Calculated properties

LAK on r²SCAN geometries run on amorphous InGaZnO4 cooled from the melt at 3 K/ps, O atom (bonded to 2 In, 1 Ga and 1 Zn; 2.82 Å from the defect) at an O vacancy (charge 0; the missing O was bonded to 1 In and 2 Ga; nearest metals Ga at 1.5 Å, Ga at 1.7 Å, In at 2.4 Å, In at 3.2 Å and Ga at 3.6 Å) (remark: such values missed their lab check; a learned potential made the glass) finished: C_Q (e²qQ/h) of ¹⁷O = 1.92 MHz